Formula, Symmetry, System, Method, Remark, Result
diffusion of the pair of substitutional Cl and a vacancy on Si sites along the Σ11 (113)[1-10] symmetric tilt grain boundary in fluorite CoSi2, -, -, r2SCAN, not checked against measurements; a lower path may exist, "[1-10] migration barrier 2.46 eV; [33-2] migration barrier 2.53 eV; lowest activation energy for migration along the boundary minus that in the bulk 0.52 eV; migration barrier in the easiest direction minus the bulk's, plus the segregation energy -1.79 eV"
cubic NiSi2 (nickel disilicide), Fm-3m, "vacancy-mediated gallium diffusion, substitutional on the Si site, paired with V_Si", PBEsol on r2SCAN geometries, not checked against measurements; an upper bound; activation energies built on it missed their lab check, "3D migration barrier 1.25 eV; highest transition-state energy among the impurity hops, referenced to the ground-state impurity–vacancy complex 0.69 eV"
hexagonal Pd2Si (palladium silicide), P-62m, "vacancy-mediated calcium diffusion, substitutional on the Pd site, paired with V_Pd", PBEsol on r2SCAN geometries, not checked against measurements; activation energies built on it missed their lab check, "activation energy for migration within the (001) plane 1.22 eV; upper limit on the migration energy for diffusion in all three dimensions 2.16 eV; highest transition-state energy among the impurity hops, referenced to the ground-state impurity–vacancy complex 0.50 eV"
tetragonal IrO2 (iridium oxide), P42/mnm, "vacancy-mediated hafnium diffusion, substitutional on the Ir site, paired with V_Ir", optB86b-vdW on r2SCAN geometries, not checked against measurements; a structure wasn't relaxed in its final electronic state; activation energies built on it missed their lab check, "migration barrier Em (∥ [001]) 4.63 eV; upper limit on the migration energy for diffusion in all three dimensions 4.64 eV; highest transition-state energy among the impurity hops, referenced to the ground-state impurity–vacancy complex 2.81 eV"
cubic RhAl (rhodium aluminide), Pm-3m, "vacancy-mediated gallium diffusion, substitutional on the Al site, paired with V_Al", r2SCAN, not checked against measurements; activation energies built on it missed their lab check, "3D migration barrier 2.22 eV; highest transition-state energy among the impurity hops, referenced to the ground-state impurity–vacancy complex 1.81 eV"
V2AlC, P63/mmc, "Y migration by the vacancy mechanism, on Al's site, paired with a vacancy of Al", PBEsol on r2SCAN geometries, not checked against measurements; an upper bound; activation energies built on it missed their lab check, "activation energy for migration within the (001) plane 0.60 eV; highest transition-state energy among the impurity hops, referenced to the ground-state impurity–vacancy complex 0.01 eV"
hexagonal WC (tungsten carbide), P-6m2, "vacancy-mediated tin diffusion, substitutional on the W site, paired with V_W", optB86b-vdW on r2SCAN geometries, not checked against measurements; activation energies built on it missed their lab check, "activation energy for migration within the (001) plane 4.10 eV; upper limit on the migration energy for diffusion in all three dimensions 4.13 eV; highest transition-state energy among the impurity hops, referenced to the ground-state impurity–vacancy complex 1.33 eV"
cubic NbC (niobium carbide), Fm-3m, "vacancy-mediated osmium diffusion, substitutional on the Nb site, paired with V_Nb", PBEsol on r2SCAN geometries, not checked against measurements; the ideal crystal is unstable in this method; activation energies built on it missed their lab check, "3D migration barrier 4.57 eV; highest transition-state energy among the impurity hops, referenced to the ground-state impurity–vacancy complex 3.15 eV"